First-principles data

* bare Mo(110) slab, HfCl4 adsorbed on a full inhibitor layer of aniline (bound by aniline → C6H6N* + ½ H2; 2.6 per nm²), less one molecule per cell,, 1.54 nm² cell: r2SCAN+rVV10 (remark: not checked against measurements) molecular adsorption energy (negative if bound) -2.90 eV
* dried a-SiO2 with strained, exposed Si sites and 1.4 free OH/nm², HfCl4 adsorbed, 1.45 nm² cell: r2SCAN+rVV10 (remark: not checked against measurements; one patch of a glass that a learned potential made; the slab has a lower form) molecular adsorption energy (negative if bound) -1.23 eV
* amorphous HfO2 with 6.7 OH per 100 Å² of surface, (cyclopentadienyl)trimethoxohafnium adsorbed on a full inhibitor layer of bis(dimethylamino)dimethylsilane (bound by SiMe2(NMe2)2 + H* → SiC4H12N* + C2H7N; 1.7 per nm²), less one molecule per cell,, 1.19 nm² cell: optB88-vdW//r2SCAN+rVV10 (remark: not checked against measurements; one patch of a glass that a learned potential made) molecular adsorption energy (negative if bound) -1.99 eV
* amorphous Si3N4 with surface densities of 4.3 NH2 and 4.3 NH per nm², tris(cyclopentadienyl)lanthanum adsorbed, 1.16 nm² cell: ωB97M-V//r2SCAN+rVV10 (remark: not checked against measurements; one patch of a glass that a learned potential made; the slab has a lower form) molecular adsorption energy (negative if bound) -1.69 eV
* bare W(110) slab, tetraisopropoxohafnium adsorbed on a full inhibitor layer of aniline (bound by aniline → C6H6N* + ½ H2; 2.0 per nm²), 1.48 nm² cell: rev-vdW-DF2//r2SCAN+rVV10 (remark: not checked against measurements) molecular adsorption energy (negative if bound) -1.59 eV
* bare Ru(0001), HfCl4 adsorbed on a full inhibitor layer of HCOOH (bound by HCOOH → CHO2* + ½ H2; 7.6 per nm²), 1.57 nm² cell: r2SCAN+rVV10 (remark: not checked against measurements) molecular adsorption energy (negative if bound) -1.16 eV
* OH-terminated amorphous Al2O3 (7.2 groups/nm²) bearing Ru(dmbd)(CO)2* formed from Ru(dmbd)(CO)3 by CO elimination, H2 adsorbed, 1.11 nm² cell: rev-vdW-DF2//r2SCAN+rVV10 (remark: not checked against measurements; one patch of a glass that a learned potential made; the slab has a lower form) molecular adsorption energy (negative if bound) -0.11 eV
* bare Co(0001) slab, tetrakis(dimethylamido)zirconium adsorbed, 0.84 nm² cell: RPBE//r2SCAN+rVV10 (remark: not checked against measurements; crowded by its periodic images) molecular adsorption energy (negative if bound) 0.75 eV
* TiN(111) surface with a full O monolayer at bulk-continuation N sites, one in three O present as O-H, MoOF4 adsorbed, 0.93 nm² cell: r2SCAN+rVV10 (remark: not checked against measurements; crowded by its periodic images; the adsorbed molecule is an ion) molecular adsorption energy (negative if bound) -1.77 eV